{"compound": "CuIn", "space_group": "I4/m", "system": "(100) surface, 14.1 Å film", "method": "r²SCAN", "work function Φ [eV]": 4.20}
{"compound": "rhombohedral Hf2GaC(11-20) slab", "space_group": "R-3m, rhombohedral", "system": "6.5 Å thick", "method": "PBEsol", "computed VBM–CBM gap [eV]": 0.00}
{"compound": "tetragonal RbMnSe2(100) slab", "space_group": "I-4m2, tetragonal", "system": "3.9 Å thick", "method": "PBEsol", "work function Φ [eV]": 4.43}
{"compound": "wurtzite indium nitride", "space_group": "P63mc, hexagonal", "system": "point defect Hf_In, site fraction 1/18", "method": "OFR2", "remark": "doubtful: it includes the strain energy of another functional's geometry", "substitution energy [eV]": -3.51}
{"compound": "CoC4N2H4Cl2", "system": "neutral point defect C_Cl in a sheet, 26-atom cell, chemical potentials of the pure elements", "method": "r²SCAN", "remark": "doubtful", "defect formation energy [eV]": 4.90}
{"compound": "orthorhombic AuAg2", "space_group": "Fddd, orthorhombic", "method": "r²SCAN", "density of states within about 0.4 eV of the Fermi energy [states/eV per atom]": 0.272}
{"compound": "orthorhombic La2Ir5B4", "space_group": "Fmmm, orthorhombic", "system": "point defect Ag_Ir (site 2 of 3), site fraction 1/15", "method": "OFR2", "density of states within about 0.4 eV of the Fermi energy [states/eV per atom]": 0.356}
{"compound": "B20 ruthenium monosilicide", "system": "point defect Cl_Si, site fraction 1/16", "method": "WC", "remark": "doubtful: it includes the strain energy of another functional's geometry", "substitution energy [eV]": 3.84}
{"compound": "monoclinic Sc6Se2S3(010) slab", "space_group": "C2/m, monoclinic", "system": "16.4 Å thick", "method": "SCAN+rVV10", "density of states within about 0.2 eV of the Fermi energy [states/eV per atom]": 0.545}
{"compound": "TiTa6W", "space_group": "Pm-3", "system": "Hf substituting for Ti, 1 in 4", "method": "HSE06", "remark": "doubtful: it includes the strain energy of another functional's geometry", "substitution energy [eV]": 0.49}
{"compound": "CaO3", "space_group": "Aea2", "method": "r²SCAN", "cell volume per atom [Å³ per atom]": 12.1}
{"compound": "Zr2Se3Te", "system": "free-standing 2D crystal", "method": "HISS", "VBM depth below vacuum [eV]": 5.83}